Simulation summary

formula, space group, case, method, remark, result
Mo₁.₅Cr₀.₅B, "I4/mcm, no. 140", disordered solid solution, r²SCAN, "The cell didn't keep the structure that is given, since the atoms of one kind of site moved 0.13 Å together, so its values are those of a distorted form", formation energy from the elements -0.3 eV atom⁻¹
GePdY, "Imm2, no. 44", "neutral Vac_Y, site 4d at 0 0.33 0.01, Y-rich", r²SCAN, -, formation energy without structural relaxation 4.06 eV; total magnetic moment change ΔM 0.0 Bohr magnetons
Ti3Te5, P-1, "(310) surface, ending in Ti3Te5 over Ti3Te5", r2SCAN+rVV10, -, surface energy per unit area 0.7 J m⁻²
Al₆F₂₁NaRb₂, "C2, no. 5", self-trapped hole polaron, r²SCAN, "By its imaginary polar vibration the perfect crystal would distort at 0 K, and these numbers are for the undistorted form", trapping energy 1.97 eV; energy level above the valence band maximum 4.72 eV; lattice distortion energy 2.75 eV; hopping barrier 0.89 eV